Computed values

tetragonal BaIr2B2 (space group I4/mmm, No. 139) was studied in r2SCAN+rVV10, where its ΔEf equals -0.6 eV atom⁻¹.
Within G0W0@r2SCAN (with r2SCAN's spin-orbit coupling added), orthorhombic Pb2HfS4 (space group Pbam, No. 55) is found to have a theoretical minimum direct band gap (G0W0+SOC) of 1.82 eV and a theoretical G₀W₀+SOC gap difference Eg(direct) − Eg(fundamental) of 0.00 eV.
In experiments on In2S3 (I41/amd), the band gap is 2.0 eV (β). tetragonal diindium trisulfide (In2S3) (space group I4_1/amd, No. 141) was studied in r2SCAN meta-GGA, where its theoretical bandgap equals 1.4 eV.
EuTa7O19 (space group P6322) was studied in r2SCAN meta-GGA, where its density equals 8.51 g/cm3, its ΔE vs. competing phases equals 10 meV atom⁻¹ and its energy of cohesion equals 7.28 eV atom⁻¹.
Mn(OH)F (space group P-3m1) was studied in r2SCAN+U+rVV10 (remark: the magnetic order is undecided), where its maximum local magnetic moment equals 4.27 μ_B, its Js equals 0.00 T and its magnetic energy difference ΔE = E_other − EFM (lowest-energy other order) equals 0.0 meV per magnetic atom.
rhombohedral Ti2NbCd2N2(0001) (space group R3m, No. 160) (slab: large) was studied in r2SCAN meta-GGA, where its E_ads(H) from r2SCAN equals 0.18 eV.
orthorhombic Sm4Re3Al5 (space group C222_1, No. 20) was studied in DFT (PBEsol), where its shear modulus of elasticity equals 55 GPa and its E equals 140 GPa.
triclinic Na7EuBe8SiO4(AsO4)7 (space group P1, No. 1) was studied in r2SCAN meta-GGA, where its theoretical bandgap equals 0.2 eV.
orthorhombic CsNd12Te14 (space group Pmm2, No. 25) was studied in r2SCAN+rVV10, where its density equals 6.33 g/cm3, its ΔE vs. competing phases equals 27 meV atom⁻¹ and its density of states at the Fermi level equals 0.46 per eV per atom.
Within r2SCAN+rVV10, orthorhombic MgInSnAs3 (space group Imm2, No. 44) is found to have a ΔEf of -0.3 eV atom⁻¹.
trigonal Mg2Ga2Se5 (space group P-3m1, No. 164) was studied in r2SCAN+rVV10, where its net magnetic moment μ equals 0.0 μB per atom.
rhombohedral ordered Cd0.25Zn0.75S (space group R3m, No. 160) was studied in r2SCAN+rVV10, where its net magnetic moment μ equals 0.0 μB per atom.
monoclinic ZnReSiO2N2(010) (space group Cm, No. 8) was studied in DFT (PBEsol), where its surface energy equals 2.0 J/m2.
orthorhombic CuZnVO4 (space group Imma, No. 74) was studied in r2SCAN+U, where its theoretical minimum direct energy gap equals 0.86 eV.
monoclinic Ge5Se6 (space group C2/m, No. 12) was studied in r2SCAN+rVV10, where its average volume per atom equals 22 Å3/atom.
tetragonal Mo5OsGaSi (space group P4mm, No. 99) was studied in DFT (PBEsol), where its net magnetic moment μ equals 0.0 μB per atom.